compound, symmetry, experimental value, method, remark, formation energy from the elements [eV atom⁻¹]
Sr2CaZn3, No. 123, -, DFT-r2SCAN, -, -0.2
La2CN2O2, P-3m1, -, DFT-r2SCAN, -, -2.3
LaCuC2, Cmcm, -, DFT-PBEsol, -, 0.0
tetragonal BiOI, No. 129, -, DFT (LDA), doubtful: it includes the strain energy of another functional's geometry, -1.3
hexagonal Ni3Sn, -, "formation enthalpy = -99.6 kJ/mol (LT, 298 K, nominal composition Ni0.74Sn0.26, tin solution calorimetry)", DFT-PBEsol, -, -0.2
Zr2MgAl, No. 65, -, MS-PBEl, -, -0.2
Cd3Zn3SeOTe4, Cm, -, r2SCAN+D3(BJ), doubtful: it includes the strain energy of another functional's geometry, -0.5
Al2TeSeAt2, No. 2, -, r2SCAN+D4, doubtful: it includes the strain energy of another functional's geometry, -0.8
K3Ag3P2, R-3m, -, DFT-HSE06, doubtful: it includes the strain energy of another functional's geometry, -0.4
Sr2CdSi, Amm2, -, MS2, -, -0.3
RbCdSbBr5Cl, No. 1, -, PET-OMat-S+D3(BJ) (machine-learned potential), -, -1.3
SnGe3Si6, Imm2, -, rev-vdW-DF2, doubtful: it includes the strain energy of another functional's geometry, 0.1
CsYIn2I2Br4, No. 1, -, DFT (LDA), -, -1.6
AgCaScF6, No. 143, -, vdW-DF2, -, -3.7
MgTi4AlC2, No. 187, -, r2SCAN+SOC, -, -0.7
Zr3S3Se2Te, No. 8, -, vdW-DF-cx, doubtful: it includes the strain energy of another functional's geometry, -1.4
GeBi2STe3, No. 160, -, r2SCAN+rVV10, -, -0.3
PdPt2TeS5, Cm, -, LAK, doubtful: it includes the strain energy of another functional's geometry, -0.4
NaSnGaF6, No. 143, -, r2SCAN+rVV10, -, -2.8
Hf2FeCu, Fm-3m, -, PET-OMat-S (machine-learned potential), -, -0.2
PbMgS2, No. 166, -, PET-OMat-S (machine-learned potential), -, -0.9
MoFe8, I4/mmm, -, DFT-PBEsol, doubtful, 0.0
B2S3, No. 36, "B2S3 (P21/c): formation enthalpy = -60.3 kcal/mol (298.15 K, crystalline)", DFT-r2SCAN, -, -0.4
TaWMo2C4, No. 156, -, PET-OMat-S (machine-learned potential), -, -0.2